First-principles data

Within r2SCAN+rVV10, RhGa3P2 in C2/m is found to have a formation enthalpy of -0.52 eV atom⁻¹.

BeMnAlBO6 in C2 was studied in DFT-HSE06, where its maximum local moment m_max equals 2.61 Bohr magnetons, its saturation magnetisation μ_0M_s equals 0.00 T and its ferromagnetic stabilization energy relative to the lowest competing magnetic order equals -5 meV per magnetic atom.

Within DFT-r2SCAN, Cd2CoO4 in Fddd is found to have a volume per atom of 13.3 A^3/atom.

orthorhombic BeBrF in Pbcm was studied in rev-vdW-DF2, where its magnetization M equals 0.00 Bohr magnetons per atom.

orthorhombic Fe2Ni in Pnma was studied in DFT-r2SCAN, where its maximum local moment m_max equals 2.95 Bohr magnetons, its saturation magnetisation μ_0M_s equals 2.14 T, its modulus of the electron spin polarization P(EF) equals 57 % and its ferromagnetic stabilization energy relative to the lowest competing magnetic order equals 151 meV per magnetic atom.

Within r2SCAN+U, rhombohedral sodium cuprate(III) (NaCuO2) in R-3m is found to have a maximum local moment m_max of 0.98 Bohr magnetons, a saturation magnetisation μ_0M_s of 0.00 T and a ferromagnetic stabilization energy relative to the lowest competing magnetic order of -2 meV per magnetic atom.

Within r2SCAN+rVV10, Bi in R-3m is found to have an elastic shear modulus of 9 GPa and a Young modulus of 26 GPa. When Bi (rhombohedral, R-3m) is measured, the shear modulus is 12.4 GPa and the Young's modulus is 32 GPa.

Within r2SCAN+rVV10, Fe2ZrS7 in Amm2 is found to have a volumetric mass density of 3.25 g/cm^3, an energy relative to competing phases of 223 meV atom⁻¹ and an energy of cohesion of 4.43 eV atom⁻¹.

Within DFT-HSE06, orthorhombic CuMnTeO5F in Pna21 is found to have a magnetization M of 0.00 Bohr magnetons per atom.

rhombohedral RuAl2Si in R3m was studied in DFT-r2SCAN, where its formation enthalpy equals -0.38 eV atom⁻¹.

orthorhombic Mo2PdCu in Pmma was studied in DFT-r2SCAN, where its formation enthalpy equals -0.03 eV atom⁻¹.

orthorhombic Ca3Fe2B4C4P2 in Ccce was studied in DFT-r2SCAN, where its magnetization M equals 0.00 Bohr magnetons per atom.